DFT results

Q: What does HISS give for TiPtPd2 (space group No. 123) (remark: doubtful: the average over energy may be far from the value at the Fermi level itself, and can even change the other way)?
A: The density of states within about 0.4 eV of the Fermi level is 0.295 states/eV per atom.

Q: What does DFT (PBEsol) give for a Pb substitutional on Ti (site 3 of 3) in Hf2Zr2Ti3N7 (space group No. 160) (11.1% Pb)?
A: The density of states within about 0.4 eV of the Fermi level is 0.349 states/eV per atom.

Task: estimate the DFT (r2SCAN) result for a neutral Ag-on-Pd antisite defect in Ca2Pd3Ag (space group No. 166) (24-atom cell).
Answer: density of states within about 0.4 eV of the Fermi level 0.365 states/eV per atom

Task: estimate the r2SCAN+D3(BJ)-ATM result for SrCaRuGa (space group No. 6).
Answer: density of states within about 0.4 eV of the Fermi level 0.640 states/eV per atom

Task: estimate the SOGGA11 result for a Se substitutional on S (site 2 of 3) in enargite-type Cu3SbS4 (1 in 16).
Answer: density of states within about 0.4 eV of the Fermi level 0.282 states/eV per atom

Q: What does hybrid DFT (HSE06) give for an I substitutional on Te (6-fold site) in a sheet of GdTe3 (1 in 24)?
A: The density of states within about 0.4 eV of the Fermi level is 0.186 states/eV per atom, the net spin moment of the cell is 55.78 μB and the largest spin moment on one atom is 7.093 μB.

Task: estimate the SCAN result for Lu substituting for Nb in Nb3Ir (space group Pm-3n) (8.33% Lu).
Answer: density of states within about 0.4 eV of the Fermi level 0.605 states/eV per atom

Q: What does hybrid DFT (HSE06) give for CaCuSb (space group No. 194)?
A: The density of states within about 0.4 eV of the Fermi level is 0.058 states/eV per atom.